Computed values

We ran r2SCAN+rVV10 with HSE06 band edges on SnO2(100) covered by In(101) and found that its φ_Bn is -0.84 eV.
We ran r2SCAN with HSE06 band edges on Ag on InAs(001) (remark: this method failed a lab check: a barrier's change between two contacts on one III–V crystal; this method failed a lab check: a barrier's change between two nitrides or other such compounds on Si or Ge) and found that its φ_Bn is -0.36 eV and its φ_Bp is 0.61 eV.